We ran r2SCAN meta-GGA on tetragonal CaPtPd₂ (#123) and found that its compression modulus is 127 GPa.
When monoclinic Co₄Ni₃Ru (#10) is calculated with MACE-MPA-0 (machine-learned potential), the compression modulus is 222 GPa.
When trigonal YZrSbO₆ (#162) is calculated with MACE-MPA-0 (machine-learned potential), the compression modulus is 113 GPa.
When rhombohedral CsCoS₂ (#160) is calculated with DFT (PBEsol), the compression modulus is 73 GPa.
We ran PBEsol+D3 on tetragonal ordered AgBr₀.₅I₀.₅ (#123) and found that its compression modulus is 64 GPa.
We ran PET-OMat-S (machine-learned potential) on hexagonal Mo₂Co₃Al (#194) and found that its compression modulus is 219 GPa.
We ran DFT (PBEsol) on tetragonal Pb₂Ti₂O₅ (#123) and found that its compression modulus is 119 GPa.
We ran r2SCAN meta-GGA on orthorhombic RhPd₃ (#59) (remark: doubtful) and found that its compression modulus is 197 GPa.
We ran PET-OMat-S (machine-learned potential) on ZrVCu2Si4 (P4mm) and found that its compression modulus is 137 GPa.
We ran AM05 on cubic LiYRhSb (#216) and found that its compression modulus is 106 GPa.
We ran PET-OMat-S (machine-learned potential) on rhombohedral ordered Zn₀.₆Hg₀.₄S₀.₂Te₀.₈ (#160) and found that its compression modulus is 40 GPa.
We ran MACE-MPA-0 (machine-learned potential) on Sc6ZrTi (Pmm2) and found that its compression modulus is 57 GPa.
When Ti3Pt2NiSi3 (Imm2) is calculated with PET-OMat-S (machine-learned potential), the compression modulus is 159 GPa.
We ran PET-MAD-S 1.6 (machine-learned potential) on MgSn3C4N8 (R-3m) and found that its compression modulus is 65 GPa.
We ran DFT (PBEsol) on Nb3Cu (Cmmm) and found that its compression modulus is 176 GPa.
We ran DFT (PBEsol) on rhombohedral Hf₃Mn₄Al (#166) and found that its compression modulus is 164 GPa.